First-principles data

Task: estimate the r2SCAN+rVV10 result for Cs4Np3PaS12 (space group No. 229).
Answer: mean Bader charge (Cs) 0.81 e, mean Bader charge (Pa) 2.32 e, mean Bader charge (Np) 2.03 e and mean Bader charge (S) -0.97 e

Q: What does DFT (r2SCAN) give for LaSr8 (space group No. 139)?
A: The mean Bader charge (Sr) is 0.34 e and the mean Bader charge (La) is -2.72 e.

Q: What does r2SCAN+U+rVV10 give for AgBr6Co2 (space group No. 15)?
A: The mean Bader charge (Ag) is 0.67 e, the mean Bader charge (Co) is 1.09 e and the mean Bader charge (Br) is -0.47 e.

Task: estimate the DFT (r2SCAN) result for Ge7N10Sr (space group No. 7).
Answer: mean Bader charge (Sr) 1.65 e, mean Bader charge (Ge) 2.15 e and mean Bader charge (N) -1.67 e

Task: estimate the r2SCAN+U result for CsF6KPu (space group No. 163).
Answer: mean Bader charge (Cs) 0.95 e, mean Bader charge (K) 0.91 e, mean Bader charge (Pu) 2.72 e and mean Bader charge (F) -0.76 e

Q: What does DFT (r2SCAN) give for Y2Ni2B2CN (space group P4mm)?
A: The mean Bader charge (Y) is 1.89 e, the mean Bader charge (Ni) is -0.18 e, the mean Bader charge (B) is 0.50 e, the mean Bader charge (C) is -2.30 e and the mean Bader charge (N) is -2.11 e.

Q: What does DFT (r2SCAN) give for Al2O8Sr3Zr (space group No. 164)?
A: The mean Bader charge (Sr) is 1.62 e, the mean Bader charge (Al) is 2.55 e, the mean Bader charge (Zr) is 2.66 e and the mean Bader charge (O) is -1.58 e.

Task: estimate the r2SCAN+rVV10 result for Ce(SO4)2·4H2O (space group No. 70).
Answer: mean Bader charge (Ce) 2.62 e, mean Bader charge (H) 0.66 e, mean Bader charge (S) 4.10 e and mean Bader charge (O) -1.34 e